Calculated properties

We ran HSE06 on Sr-site La in SrIrZn2 [R3m, #160] (on 1 of 8 sublattice sites) and found that its ΔE_sub is -0.76 eV. When Sn-site P in Sn2TiO4 [P42/mbc, #135] (on 1 of 8 sublattice sites) is calculated with BLYP (remark: doubtful: it includes the strain energy of another functional's geometry), the ΔE_sub is 0.62 eV.